Computed values

Calculations on an N dangling bond backed by three Ga, with the N replaced by S, near the SiO2/polar GaN interfaces (interface 2 (SiO2 on N-polar GaN(000-1)), 1.1 Å into the GaN) with r2SCAN (remark: one site in one model; a metastable level in HSE06; the same calculation in HSE06 missed its lab check) yield an ε(+1/0) − E_VBM, GaN of 0.08 eV.
With HSE06, we obtain for O on N's site with added H near the interface of Al2O3 on GaN(0001) (interface 1 (Al2O3 on Ga-polar GaN(0001)), 0.9 Å into the GaN) (remark: one site in one model; this method missed its lab check) an ε(+2/0) − E_VBM, GaN of 2.61 eV.